DFT results

Calculations on the Pb(Si) defect (site 5 of 6) in SnSi6C2Ge5 (space group R3m) (substitution level 1/18) with DFT-HSE06 yield a ΔE_sub of 1.55 eV.

Calculations on In substituting for Si in Co2HfSi2 (space group I4/mmm) (1 in 10) with DFT-PBEsol yield a ΔE_sub of 3.23 eV.

Calculations on Au substituting for Rh (10-fold site) in YRh4Ga6 (space group P-6m2) (1 in 12) with optB88-vdW (remark: doubtful: it includes the strain energy of another functional's geometry) yield a ΔE_sub of 0.54 eV.

With mBEEF, we obtain for the Cr(B) defect in low-pressure Mg3BN3 (substitution level 1/8) a ΔE_sub of 4.13 eV.